First-principles data

triclinic TcBi₃₀PbSe₄₀S₈ (P1) / r2SCAN+rVV10 / formation energy from the elements: -0.36 eV atom⁻¹
TiGe2O6 (P42/mnm) / an optimally tuned hybrid (PBE-based) / tuned short-range exact-exchange admixture: 24.3 % / spread Ω of the Wannier function used in the optimal tuning: 0.93 Å²